DFT results

## monoclinic ZrO2 [P21/c], Y on Zr's site next to a vacancy of O, charge 0, spin 1/2, on the O site with 3 Zr at a mean 2.09 Å, about C1 symmetry, nucleus: O with 3 Zr at 2.11 to 2.30 Å and 1 Y at 2.29 Å, 4.52 Å from the atom with the most spin
HSE06 results
¹⁷O isotropic hyperfine coupling constant: -5.16 MHz
anisotropic ¹⁷O hyperfine coupling constant b (A∥ = a + 2b): -3.16 MHz
¹⁷O nuclear quadrupole coupling e²Qq/h: 1.52 MHz
asymmetry parameter of the electric-field-gradient (EFG) tensor: 0.23
spin density integrated over the atom's Voronoi cell: 0.045 electrons
l = 0 projected spin population in the atom's PAW sphere: 0.001 electrons